First-principles data

Q: What does r2SCAN+D3(BJ) give for phosphorus-site silicon (Si(P)) in InPS₄ (#5) (+0.75% biaxial strain in the (100) plane, 1/5 doping) (remark: doubtful: the moment doesn't fit the electron count, so bands are partly filled on this k-mesh)?
A: The total spin moment m_s of the cell is 0.567 μ_B and the highest spin magnetic moment among all atomic sites is 0.059 μ_B.